Task: estimate the PBEsol result for NbTaLi2O6 (R3, No. 146).
Answer: LiNbO3–LiTaO3 mixing energy (R3c endmembers as reference) 1.799 meV/atom